{"compound": "rutile TiO2", "space_group": "P42/mnm", "system": "vacancy of O, net spin 1 μB at charge +1 and 2 μB at charge 0", "method": "HISS", "remark": "depends on the cell's size; this method missed its lab check", "ε(+1/0) − E_v [eV]": 3.44, "E_c − ε(+1/0) [eV]": 0.72}
{"compound": "amorphous In-Ga-Zn oxide (In:Ga:Zn = 3:1:1)", "system": "O atom (bonded to 3 In and 1 Ga; 3.16 Å from the defect) at an O vacancy (charge 0; the missing O was bonded to 2 In and 2 Zn; nearest metals Zn at 1.4 Å, Zn at 1.5 Å, In at 2.4 Å, In at 2.6 Å and Zn at 3.6 Å)", "method": "LAK on r2SCAN geometries", "remark": "such values missed their lab check; a learned potential made the glass", "nuclear quadrupole coupling constant C_Q of ¹⁷O [MHz]": 3.88}
{"compound": "Si DB (back bonds: 2 Ge, 1 Si) near the HfO2/SiO2/Si0.75Ge0.25(001) interface (Si0.75Ge0.25 pseudomorphic to Si)", "system": "0.6 Å into the Si0.75Ge0.25 from interface 4, the lower (001) face of Si0.75Ge0.25 against SiO2, total charge +1, reaction: Si-H → bare Si + H on a nearby anion", "method": "r2SCAN", "remark": "one path at one site in one model; the products have a lower arrangement; the same calculation in HSE06 missed its lab check", "E_final (ref. neutral passivated site + h⁺ at the Si0.75Ge0.25 VBM) [eV]": 1.86}
{"compound": "reaction Cu(hfac)(cod)(g) + 1/2 H2(g) → Cu(s) + Hhfac(g) + cod(g)", "system": "Hhfac: hexafluoroacetylacetone (enol), cod: 1,5-cyclooctadiene, hfac: hexafluoroacetylacetonate", "method": "rev-vdW-DF2", "remark": "this method missed its lab check, putting depositions too far uphill", "E_elec(products) − E_elec(reactants) [eV]": -0.02, "Gibbs free energy change at 200 °C for gaseous reactants and products each at 1 bar [eV]": -0.49, "Gibbs free energy change at 300 °C for gaseous reactants and products each at 1 bar [eV]": -0.60, "Gibbs free energy change at 400 °C for gaseous reactants and products each at 1 bar [eV]": -0.70}
{"compound": "PtAl2 (platinum dialuminide)", "space_group": "Fm-3m, No. 225", "system": "Rh in solid solution, element-rich limits at μ_i = μ_i(pure element) or where a vacancy formation energy reaches zero, other compounds neglected", "method": "RPBE on r2SCAN geometries", "remark": "the same calculation in r2SCAN missed its lab check", "Q (V_Al mechanism, equilibrium, Pt-rich, from the most stable site) [eV]": 1.83, "equilibrium activation energy for diffusion by the Al vacancy mechanism, relative to its most stable site (Al-rich limit) [eV]": 6.28}
{"compound": "InGaZnO4", "space_group": "P2/m", "system": "Sn on In's site next to Zn on Ga's site, with its cations ordered, on the In site with 6 O neighbours at a mean 2.19 Å, net spin 1 μB at charge +1 and 0 μB at charge 0", "method": "HISS", "remark": "such values missed their lab check", "0 K emission peak width (FWHM) for capture of a CBM electron by the +1 charge state [eV]": 0.53}
{"compound": "amorphous SiO2 with 4.1 OH per nm²", "system": "band of the wag of CH2 bonded to C and Si (one mode per cell) at the reacting site after the step O-H* + O-Si(nPr)Cl2* → (O)2Si(nPr)Cl* + HCl (earlier: Si(nPr)Cl3 binds at O-H and loses Cl as HCl), 1.5 nm² cell", "method": "r2SCAN+rVV10", "remark": "such values missed their lab check in r2SCAN+rVV10; one small patch, and a learned potential made the glass; the product may have lower forms", "vibrational frequency in the harmonic approximation [cm⁻¹]": 1231}
{"compound": "the reaction TiCpCl3* → TiCpCl2* + Cl* on Si/Ti-terminated C54-TiSi2(131) (axes a < b < c)", "method": "rev-vdW-DF2", "remark": "the barrier may be too low, as DFT didn't follow the whole path; it probably has a faster way to split", "length of the breaking Ti-Cl bond in the transition state [Å]": 2.79, "imaginary frequency of the transition state (magnitude, rigid slab) [cm⁻¹]": 30, "transition-state net Bader charge of the adsorbate [e]": -0.79, "E_ZPE(TS) − E_ZPE(IS) [eV]": 0.00}